Calculated properties

Compound & Space group & Functional & Result \\
\hline
Rh2Pt3Sn & No. 70 & r2SCAN meta-GGA & net spin moment 0.29 μ_B/atom \\
Tl3Mg2PaSe6 & No. 12 & r2SCAN meta-GGA & electronic band gap at the r2SCAN level without SOC 1.33 eV \\
Re3P4 & No. 12 & r2SCAN meta-GGA & resistivity × MFP, worst axis 33.2 ×10⁻¹⁶ Ω m² \\
AuV2Te6 & C2/m & r²SCAN+rVV10 & DOS(EF) 0.39 per eV per atom \\